DFT results

corundum (Al2O3), Cl-Hf pair (ClO–HfAl), charge +1, spin 1/2, about C1 symmetry, nucleus: Al with 6 O at 1.81 to 1.99 Å, 3.19 Å from the atom with the most spin by PBEsol on HSE06 geometries → e²qQ/h of ²⁷Al -3.68 MHz, atomic spin population (Voronoi partitioning) 0.007 electrons
wurtzite AlN (P63mc), B on Al's site next to O on N's site, charge 0, spin 1/2, about Cs symmetry, nucleus: Al with 4 N at 1.89 to 1.92 Å, 3.11 Å from the atom with the most spin, mean of 2 alike by PBEsol on HSE06 geometries → e²qQ/h of ²⁷Al 1.81 MHz, atomic spin population (Voronoi partitioning) 0.015 electrons